Q: What does GGA-PBEsol give for Pt substituting for Fe (site 1 of 4) in Fe13Ge3 [Pm-3m] (1 in 26)?
A: The density of states N(E) averaged over approximately E_F ± 0.4 eV is 0.987 states/eV per atom, the spin polarization near the Fermi level is -5.72 %, the M_tot per cell is 47.48 μ_B and the largest single-site spin moment (m_max) is 2.475 μ_B.

Q: What does r²SCAN give for Sn₃Ge₂Si₇ [Cm]?
A: The density of states N(E) averaged over approximately E_F ± 0.4 eV is 0.090 states/eV per atom.

Task: estimate the HSEsol result for a Rhᵢ⁰ center in Mg₂RhGa [P6₃/mmc] (32 atoms per supercell).
Answer: density of states N(E) averaged over approximately E_F ± 0.4 eV 0.347 states/eV per atom

Q: What does HISS+SOC give for a (010) film of Li2PbO3 (about 14 Å thick, with Cr for the outermost Pb) (remark: doubtful: this k-mesh is coarse for a metal)?
A: The ionization potential is 7.4 eV.

Q: What does r²SCAN give for Cu3Sc3SiSe8 [P-4]?
A: The cell length a is 5.764 Å, the lattice constant c is 11.13 Å, the density ρ is 4.422 g/cc, the mean nearest-neighbour distance is 2.417 Å and the average nearest-neighbor distance around Sc (CN = 4) is 2.580 Å.

Q: What does HSE give for a V_Hf⁰ center (next to 4 Se and 2 Te) in a sheet of HfSeTe (27 atoms per supercell) (remark: doubtful)?
A: The CBM depth below vacuum is 4.5 eV.

Task: estimate the r²SCAN result for an I_Se center in a sheet of Bi₂S₂Se (site fraction 1/7).
Answer: cell length a 4.116 Å, thickness excluding van der Waals radii 6.800 Å, avg. dopant–NN distance (6 neighbors) 3.301 Å and relative change in area per atom 1.880 %

Q: What does r²SCAN give for BaNiGa₂ [Cmcm]?
A: The cell volume per atom is 22 Å^3/atom.

Q: What does HSE give for a Heᵢ⁰ center in K₂AgCuF₆ [I4/mmm] (relative to the pure elements, supercell of 30 atoms) (remark: doubtful: it includes the strain energy of another functional's geometry)?
A: The defect formation enthalpy ΔH_f is 0.6 eV.

Q: What does AM05 give for a slab model of the (001) surface of MgV₅Ru₆ (t_film ≈ 13 Å, surface ∥ parent {110}_cubic, outermost Ru → Fe) (remark: doubtful)?
A: The net magnetic moment μ is 0.1 μ_B/atom.

Task: estimate the PET-OMat-S (machine-learned potential) result for Co₂Pt₂Ni₃ [C2/m].
Answer: cell volume per atom 12 Å^3/atom

Task: estimate the SG4 result for a Mg₂Cd₃S₃Se₂(100) slab [Imm2] (film 8.3 angstroms in thickness) (remark: doubtful: it includes the strain energy of another functional's geometry).
Answer: surface energy γ 0.4 J m⁻²

Task: estimate the HSE result for a slab model of the (001) surface of La₂Au₄Ag₃ (slab thickness of about 7 Å, indexed in the ordered cell, Au atoms nearest the surface replaced with Cu).
Answer: calculated band gap 0.0 eV

Task: estimate the optPBE-vdW result for a Zr_Ti center in BaTiS₄ [C2/c] (site fraction 1/8) (remark: doubtful: it includes the strain energy of another functional's geometry).
Answer: substitutional energy -0.6 eV

Q: What does BEEF-vdW give for a Zr₂TiNbN₄(112̄0) slab [P6̄m2] (film 7.6 angstroms in thickness)?
A: The density of states N(E) averaged over approximately E_F ± 0.2 eV is 0.536 states/eV per atom.

Task: estimate the HSE result for a S_O center in FrHO [Cmc2₁] (12.5% S-doped).
Answer: cell length a 4.614 Å, lattice parameter b 12.11 Å, lattice constant c 4.778 Å, mean dopant–nearest-neighbour distance 2.192 Å and ΔV_atom/V_atom 5.876 %

Q: What does GGA-PBEsol give for a Sr₂Ag₂In(100) slab [C2/c] (film 15.4 angstroms in thickness)?
A: The surface energy γ is 0.6 J m⁻².

Q: What does r²SCAN give for Zn substituting for Cu in Cu2CoSnSe4 [I-42m] (1 in 8)?
A: The substitutional energy is -0.5 eV.

Task: estimate the r2SCAN+SOC result for a Pt_Au center (5-fold site) in Sr₂Au₃Sn₄Ge [C222] (site fraction 1/9) (remark: doubtful: it includes the strain energy of another functional's geometry).
Answer: substitutional energy -0.8 eV

Q: What does PET-MAD-S 1.6 (machine-learned potential) give for CsRbBr₂F₂ [Cmcm]?
A: The cell volume per atom is 29 Å^3/atom.

Q: What does r²SCAN give for a ScRuPtSn(100) slab [I4̄m2] (film 10.7 angstroms in thickness)?
A: The mean nearest-neighbour distance is 2.715 Å, the extent of the slab's atomic coordinates along the surface normal is 9.168 Å and the shortest nearest-neighbor distance is 2.581 Å.

Task: estimate the SevenNet-l3i5 (machine-learned potential) result for HfIn₂ [I4₁/amd].
Answer: bulk modulus 85 GPa

Task: estimate the r²SCAN result for a Ta_Hf⁰ center in Hf₂TaNb₃C₆ [P3̄m1] (36 atoms per supercell).
Answer: mean radial displacement of the defect's first coordination shell (positive outward) -0.036 Å and max. displacement of host atoms 0.040 Å

Task: estimate the r²SCAN result for an Ag_Pd center (site 2 of 2) in YPd₄P₂ [C2/m] (site fraction 1/16).
Answer: density of states N(E) averaged over approximately E_F ± 0.4 eV 0.371 states/eV per atom

Q: What does vdW-DF2 give for a neutral Ca vacancy in Ca2YAu3 [Cmmm] (24-atom cell)?
A: The density of states N(E) averaged over approximately E_F ± 0.4 eV is 0.672 states/eV per atom.

Task: estimate the r²SCAN result for an Y₃GaSe₂(010) slab [Immm] (film 14.4 angstroms in thickness).
Answer: E_vac − E_F 3.4 eV

Q: What does r²SCAN give for a Pd_Co center (site 4 of 6) in Ru₂Co₃ [P3m1] (16.7% Pd-doped)?
A: The density of states N(E) averaged over approximately E_F ± 0.4 eV is 0.858 states/eV per atom, the spin polarization near the Fermi level is -30.41 %, the M_tot per cell is 9.259 μ_B and the largest single-site spin moment (m_max) is 2.053 μ_B.

Q: What does PET-OMat-S (machine-learned potential) give for Nb₄Ru₅Ni [C2/m] (remark: without LO-TO splitting)?
A: The highest Γ-point phonon frequency is 242 1/cm.

Task: estimate the HSE12s result for a V_Al⁰ center (site 3 of 3) in Sr₂Zn₃InAl₄ [P4̄m2] (30 atoms per supercell).
Answer: density of states N(E) averaged over approximately E_F ± 0.4 eV 0.332 states/eV per atom

Task: estimate the HISS result for a Ba₂MgAu(112̄0) slab [R3m] (film 9.5 angstroms in thickness).
Answer: calculated band gap 0.0 eV

Q: What does r²SCAN give for RuCu₃O₆ [R3̄]?
A: The largest single-site spin moment (m_max) is 1.344 μ_B.

Q: What does r2SCAN+rVV10 give for a Na₂SrCoO₄(100) slab [I4̄] (film 5.7 angstroms in thickness)?
A: The net magnetic moment μ is 0.4 μ_B/atom.